First-principles data

| compound | case | functional | remark | log10 γ (reaction probability per gas-phase collision with the surface, no blocking by the layer, 300 °C) |
|---|---|---|---|---|
| reaction Mo((CH3)3CN)2(N(CH3)2)2* → Mo((CH3)3CN)2(CH3NCH2)(N(CH3)2)* + H* on Mo(321) precovered with 3.0 N(CH3)2 per nm² | A = 1.67 nm² | harmonic transition-state theory on r2SCAN+rVV10//rev-vdW-DF2 | the same calculation in rev-vdW-DF2 missed its lab check on clean surfaces' barriers; any barrier to entering the layer is left out; may be too fast, as any rise to the separated fragments isn't counted; further bonds break past the saddle | -8.6 |